Calculated properties

With PBEsol, we obtain for Ba3CaTi4O10 (#139) (in the unit cell of Ba3EuTi4O10) a density of states N(E) averaged over approximately E_F ± 0.4 eV of 0.369 states/eV per atom, a Hill-averaged shear modulus G_H of 65.40 GPa, a polycrystalline Young's modulus (Hill) of 168.3 GPa, a c11 of 297.8 GPa, a c12 of 103.4 GPa and a c13 of 71.77 GPa. Calculations on Hf2FeIr2NiAl2 (#115) with r2SCAN+SOC (remark: doubtful) yield a highest spin magnetic moment among all atomic sites of 0.740 Bohr magnetons. Calculations on Co3Ni5 (P4/mmm) with PBEsol yield a D_calc of 9.415 g/cc, a mean nearest-neighbour distance of 2.434 Å, a cell parameter a of 2.436 Å, a lattice parameter c of 13.98 Å and an average distance from the Ni site to its 12 nearest neighbors of 2.451 Å. With GW (G₀W₀@r2SCAN), we obtain for In2Ga5P6Sb (#160) a calculated direct gap E_g,dir of 0.923 eV.